## MnCr2GeSe6 (R3)
r2SCAN results
density of states within about 0.4 eV of the Fermi energy: 0.345 states/eV per atom
degree of spin polarisation around E_F: 39.10 %
maximum atom-resolved spin moment: 4.019 μB

## Mg3Y3PtCuZn (P3), neutral Pt-on-Mg antisite, 27-atom cell
PBEsol results
density of states within about 0.4 eV of the Fermi energy: 0.752 states/eV per atom

## RuCuCo2Al4 (I4/mmm), neutral Ru vacancy, 32-atom cell
vdW-DF2 results
density of states within about 0.4 eV of the Fermi energy: 0.453 states/eV per atom

## Ga2Sn4BiAs (I-4, tetragonal)
r²SCAN+SOC results
density of states within about 0.4 eV of the Fermi energy: 0.100 states/eV per atom
mixing energy relative to GaSn2Bi and GaSn2As in the I-42d structure: 14.55 meV/atom

## Ca2Pd7GaP3 (I-4m2, tetragonal)
PBEsol results
density of states within about 0.4 eV of the Fermi energy: 0.407 states/eV per atom

## YTaN2 (Pnma, orthorhombic), titanium-on-yttrium substitution, substitution level 1/8
r2SCAN results
density of states within about 0.4 eV of the Fermi energy: 0.223 states/eV per atom

## IrIn3 (Cmcm, orthorhombic), neutral indium vacancy (12-fold site), 24-site supercell
optB88-vdW results
density of states within about 0.4 eV of the Fermi energy: 0.424 states/eV per atom

## Mn6Cu5AuGa6 (P-62m, hexagonal), middle pair
HSEsol results
density of states within about 0.4 eV of the Fermi energy: 0.316 states/eV per atom
degree of spin polarisation around E_F: -49.51 %
total spin moment m_s of the cell: 45.81 μB
maximum atom-resolved spin moment: 4.060 μB